r²SCAN+U+rVV10 run on AcMn2I8 (C2/m) finished: field gradient Vzz (Mn) = -1.70 ×10²¹ V/m², field gradient's asymmetry (Mn) = 0.93, quadrupole coupling size (Mn) = 13.6 MHz, highest NQR line (Mn) = 3.64 MHz, field gradient Vzz (Ac) = -9.93 ×10²¹ V/m², field gradient's asymmetry (Ac) = 0.15